Simulation summary

r2SCAN gives SnGeSiS6 (Cc) (remark: doubtful) a harmonic average of the effective mass of holes over crystal directions of 1.270 m₀.
PBE predicts that BaSrHf₂O₆ (Fm-3m, no. 225) (remark: doubtful: the cell's symmetry or starting geometry may have kept it from a lower structure) has a harmonic average of the effective mass of holes over crystal directions of 1.183 m₀.
rev-vdW-DF2 gives h-boron nitride ((0001) biaxial strain, ε = +3%) (remark: doubtful) a harmonic average of the effective mass of holes over crystal directions of 0.974 m₀.
LDA gives SnSiC₂ (P6₃mc, no. 186) (+0.75% strain applied along the [11-20] axis) a harmonic average of the effective mass of holes over crystal directions of 0.515 m₀.
r2SCAN predicts that NaLiHgTe₂ (P-4m2, no. 115) has a harmonic average of the effective mass of holes over crystal directions of 0.301 m₀.
LDA predicts that an atomically thin sheet of Al₃Se₂S (remark: doubtful) has a harmonic average of the effective mass of holes over crystal directions of 2.872 m₀.
revTPSS predicts that CuAu-ordered InGaP₂ (P-4m2, no. 115) (fixed InAlP₂ cell) has a harmonic average of the effective mass of holes over crystal directions of 0.170 m₀.
PBE predicts that In₃Al₂GaP₃As₃ (Cm, no. 8) (-1% strain applied along the [001] axis) has a harmonic average of the effective mass of holes over crystal directions of 0.142 m₀, an energy difference ΔE with respect to the unstrained lattice of 0.742 meV atom⁻¹ and a uniaxial stress (tension positive) of -0.940 GPa.
LDA gives WMo3S6Se2 (Cm) (at 1.5 GPa) a harmonic average of the effective mass of holes over crystal directions of 0.694 m₀.
r2SCAN+rVV10 gives KZnCO3F (P-6m2) (remark: doubtful) a harmonic average of the effective mass of holes over crystal directions of 2.408 m₀.
PBE gives In₂Y₃Al₃N₈ (Pm, no. 6) a harmonic average of the effective mass of holes over crystal directions of 1.361 m₀.
PBEsol gives Sc₂InGa₃N₆ (Pm, no. 6) ((010) biaxial strain, ε = +0.75%) (remark: doubtful) a harmonic average of the effective mass of holes over crystal directions of 0.528 m₀.
PBE predicts that BaSrZrSnO₆ (Pmmm, no. 47) (remark: doubtful) has a harmonic average of the effective mass of holes over crystal directions of 1.158 m₀.
AM05 predicts that Cu2GaAlO4 (P-3m1) (remark: doubtful) has a harmonic average of the effective mass of holes over crystal directions of 5.046 m₀.
rev-vdW-DF2 predicts that Sc₂GaAl₂N₅ (C2/m, no. 12) (fixed Sc₂InAl₂N₅ cell) has a harmonic average of the effective mass of holes over crystal directions of 0.444 m₀.
PBE predicts that InAlO₃ (P6₃/mmc, no. 194) has a harmonic average of the effective mass of holes over crystal directions of 1.479 m₀.